Computed values

HISS gives vacant O site near the boundary between non-crystalline HfO₂ and non-crystalline SiO₂ (distance from interface 1 into the amorphous SiO₂: 0.8 Å) (remark: one site in one model; one charge is only metastable; the same calculation in HSE06 missed its lab check) a transition level above valence band of amorphous HfO2 (0/-1) of 7.40 eV.